First-principles data

At the transition-state theory on rev-vdW-DF2//r²SCAN+rVV10 level, MoCl5 adsorbed on a full inhibitor layer of phenol (bound by phenol + OH* → C6H5O* + H2O; 3.6 per nm²), less one molecule per cell, on amorphous Al2O3 surface bearing 7.2 OH groups per nm² (supercell area of 1.11 nm²) (remark: not checked against measurements; one patch of a glass that a learned potential made; the slab has a lower form; with estimated vibrations) shows an activation energy for molecular desorption from the Arrhenius equation at 400 °C of 1.10 eV, a log10 k_des (k_des in s⁻¹) for desorption of the intact molecule at 250 °C of 6.9, a log10 k_des (k_des in s⁻¹) for desorption of the intact molecule at 400 °C of 9.3 and a log10 k_des (k_des in s⁻¹) for desorption of the intact molecule at 550 °C of 10.8.

According to HSE06, the O(i)–W(Hf) complex in ordered Hf0.5Zr0.5O2 in Pc (alloy with ordered site occupancies, energetically preferred defect structure taken separately for each charge) (remark: the supercell may bias an open shell's anisotropy; not checked against measurements) has a lowest principal value of the elastic dipole tensor for q = -1, E_F = E_VBM (positive = expansive) of 3.4 eV, an intermediate principal value of the elastic dipole tensor (positive = expansive) for charge state -1, Fermi level at the VBM of 4.8 eV and a P_1 in the -1 charge state for E_F = E_v (elastic dipole principal values ordered P_1 ≥ P_2 ≥ P_3, positive for dilatation of the crystal) of 10.6 eV.

At the r²SCAN+rVV10 level, RuO4 adsorbed on hydroxylated m-ZrO2(-111), bridging OH coverage 4.5 nm⁻² (supercell area of 1.33 nm²) (remark: not checked against measurements; includes a rearrangement of the surface) shows a molecular adsorption energy (negative if bound) of -1.44 eV.

According to r²SCAN+rVV10, the etch step SF6(g) → 3 F (each on 1 Ru) + SF3 (near the surface, with no covalent bond to it), where the SF3 is held as a cation (SF6 breaking its S-F bond) on clean Ru(0001) surface (cell area 1.01 nm²) has a ZPVE correction to the activation barrier from the adsorbed state of -0.12 eV, a zero-point vibrational energy correction to the TS energy, with separated reactants as the zero of energy of -0.12 eV, a ZPE correction to the adsorption energy before reaction of 0 eV and a change in zero-point energy from the separated reactants to the product of -0.16 eV.

According to DD-PBE0, interstitial H in amorphous Ga-Zn oxide (Ga:Zn = 1:2) (156-atom sample no. 5, Fermi level at the conduction band minimum, against ½H2) (remark: a learned potential made the glass; the activation energy is too high, to judge by measurements) has an E_f + E_m (lowest formation energy, long-range migration barrier), q = +1 of 1.38 eV.

According to r2SCAN, interstitial Cu in CuAl2 in I4/mcm (remark: not checked against measurements) has an effective defect formation energy in the stoichiometric compound at 300 °C of 1.23 eV.

At the B3LYP-D4/C-PCM level, TS2 for H2SO4-assisted Si–N hydrolysis of Si(OH)3-N(SiH3)2 (Si3N4 cluster model) in water (3 further explicit waters, etchant at 1 mol/L, its parts already together, associative path; at this point: H transfer) shows a distance between the central Si and the leaving N of 2.002 Å and an imaginary-mode frequency ν_i (magnitude) of 700 cm⁻¹.

At the RPBE//rev-vdW-DF2 level, Ir(C2H4)2(acac) adsorbed on Ir(211) precovered with 4.4 Al per nm² (1.82 nm² cell, acac: acetylacetonate) (remark: the same calculation in rev-vdW-DF2 missed its lab check on clean surfaces; an adsorbed state may be short-lived; it may split as it lands) shows a coverage-induced change in adsorption energy from the clean surface (positive if weaker) of -0.12 eV.

At the ωB97M-V/SMD//B3LYP-D4 with no outer waters level, the aqueous conversion of [Zn(C2H8N2)(H2O)4]²⁺ (octahedral, singlet, ligand bound by 2 amine N) to [Zn(C2H8N2)(H2O)2]²⁺ (tetrahedral, singlet, ligand bound by 2 amine N) (balanced by liquid water; ligand, in any protonation state: ethylenediamine) (remark: not checked against measurements) shows a ΔG⦵ at 25 °C of 14.3 kJ mol⁻¹.

At the ωB97M-V/SMD//B3LYP-D4 level, the aqueous oxidation of the Ge-Ge bond of GeH(SiH3)2-GeH3 (a cluster model of SiGe) by HO2⁻ (3 further explicit waters, etchant at 1 mol/L, multistep oxidation) (remark: this method missed its lab check) shows a ΔE_elec of the reactant complex vs. separated reactants of -26.6 kJ mol⁻¹, an electronic energy of the first transition state relative to the separated reactants (Ge-O forms and Ge-Ge breaks) of 32.8 kJ/mol, an electronic energy of the intermediate relative to the separated reactants (with the bond broken and nothing in its place) of 9.2 kJ/mol, an electronic energy of the second transition state relative to the separated reactants (Ge-O forms and O-O breaks) of 71.2 kJ/mol and an electronic energy of the product complex relative to the isolated reactants of -363.2 kJ mol⁻¹.

At the HSE06 level, an O vacancy near the interface of SiO2 on Si0.75Ge0.25(110) at the in-plane lattice constant of Si (z = 4.7 Å into a-SiO2 (z = 0 at interface 2), bonding neighbors: 2 Si) (remark: one site in one model) shows a net spin magnetic moment in charge state +1 of 1 μ_B, a shortest Si-Si distance across the vacancy in charge state +1 of 4.63 Å and a Hirshfeld spin on the main spin-bearing atom, Si, q = +1 of 0.66 μ_B.

At the ωB97X-D3(BJ) level, gaseous MoCl5(NHMe2)⁺ (singlet, cation of: pentachloro(dimethylamine)molybdenum) (remark: a ground state's spin is unsure) shows a Mo partial atomic charge (Hirshfeld) of 0.77 e, a lowest Hirshfeld partial charge on any Cl atom of -0.04 e, a most positive stockholder (Hirshfeld) charge of any Cl atom of 0.04 e and a Hirshfeld charge on the dimethylamine ligand of 0.30 e.

At the scalar-relativistic r²SCAN level, the isolated neutral He–Ne diatomic system (lowest-energy state found, zero impact parameter, as a function of c.m. collision energy) (remark: this method missed its lab check on noble gases' repulsion below 80 eV) shows a closest-approach distance at 1000 eV of 0.139 Å and a closest-approach distance at 3000 eV of 0.0653 Å.

At the harmonic transition-state theory on rev-vdW-DF2 level, H2(ads) → 2 H(ads) on Mo(321) with 7.2 preadsorbed C atoms per nm² (A = 1.11 nm²) (remark: this method missed its lab check on clean surfaces' barriers; the surface itself rearranges) shows a log10 of the forward rate constant in s⁻¹ at 200 °C of 12.8, a log10 of the forward rate constant in s⁻¹ at 300 °C of 12.8, a log10 of the forward rate constant in s⁻¹ at 400 °C of 12.8, a log10(k_rev/s⁻¹) at 300 °C, per site at unit coverages of 6.7 and a log₁₀ of the reaction probability per gas-surface collision at 300 °C, without blocking by the layer of 0.0.

At the scalar-relativistic r²SCAN level, a system of two uncharged Tc atoms in free space (interaction energy as a fraction of the bare internuclear repulsion, lowest state identified) (remark: not checked against measurements) shows a screening function at r = 0.7 Å of 0.0235, a screening function at r = 0.8 Å of 0.0158 and a screening function at r = 0.9 Å of 0.0103.

At the optB88-vdW//rev-vdW-DF2 level, the dissociation of adsorbed SiHCl3 into adsorbed SiCl3 and H on the Co/Si-terminated CoSi2(110) surface (remark: not checked against measurements) shows a ΔE_rxn (species adsorbed separately) of -0.74 eV.

According to rev-vdW-DF2, Al(C2H5)2(EtCp) adsorbed on Al/Co-terminated CoAl(110) (remark: this method missed its lab check) has an adsorption energy, with more negative values meaning stronger binding of -3.08 eV and an E_form (ref. Al(s), CH4(g), H2(g)) of 6.65 eV.

According to r²SCAN+rVV10, octafluorocyclobutane adsorbed on TiN(111), with a full layer of NH in the places of the next N (undissociated, 1.08 molecules/nm²) (remark: not checked against measurements; an idealized termination) has an E_ad (negative values indicate attraction to the surface) of -0.36 eV.

According to CCSD(T)//PBE0-D3(BJ), the gas-phase reaction Sc(MeCp)3 → Sc(cyclo[C(CH2)CHCHCHCH])(MeCp) + cyclo[C(CH3)CHCH2CHCH] (remark: the same calculation in ωB97M-V missed its lab check on main-group barriers; the saddle lies below the separated products; a bond opens before this saddle, over an unknown barrier) has an activation enthalpy of an individual reaction step at 298 K of 176.4 kJ mol⁻¹.

At the harmonic transition-state theory on optB88-vdW//rev-vdW-DF2 level, the reaction SiCl* + H* → HCl* + Si* on Ni-terminated δ-Ni2Si(100) (axes b < a < c) (remark: the same calculation in rev-vdW-DF2 missed its lab check on barriers) shows a common logarithm of the rate constant of the forward reaction in s⁻¹ per site, at 200 °C and unit coverages of -0.2, a common logarithm of the rate constant of the forward reaction in s⁻¹ per site, at 300 °C and unit coverages of 2.1 and a common logarithm of the rate constant of the forward reaction in s⁻¹ per site, at 400 °C and unit coverages of 3.7.

According to r²SCAN with semicore states, a Ga atom (bonded to 4 O at 1.83 to 1.88 Å) in amorphous In-Ga-Zn oxide (In:Ga:Zn = 4:1:1) (defect-free, quenched sample 2) (remark: such values missed their lab check; a learned potential made the glass) has a nuclear quadrupole coupling constant C_Q of ⁷¹Ga of 12.3 MHz.

According to r²SCAN-D4//ωB97X-D3(BJ), the gas-phase dissociation TaCl4(OSiMe3) → TaCl4 + OSiMe3 (remark: not checked against measurements) has a D_0 of 4.85 eV.

According to PBEsol, Er-substituted Pbca HfO2 (antipolar orthorhombic), Er/(all cations) = 6.25%, compensating O vacancy site fraction = 1.56% (fully relaxed Hf30Er2O63 supercell, one special quasi-random structure) (remark: not checked against measurements) has a min(a_pc, b_pc, c_pc) of 5.021 Å, a length of the middle pseudocubic axis of 5.065 Å and a long-axis lattice parameter of the pseudocubic cell of 5.231 Å.

According to r2SCAN, the recoil ejection of Cl from the surface of Si(100)-(2×1), with one OH and one H on each dimer, and every OH on the same side of the row, then modified (OH replaced by Cl: 1.7 per nm²) (kick along the outward normal to the Cl atom, which has 1 Cl-Si bond to the surface and lies 0.10 Å below the highest atom, 1.18 nm² cell at 0 K) (remark: Bader's method divides the host's own bonds unreliably) has a mean Bader charge on the bonded Si neighbors before the kick of 0.50 e.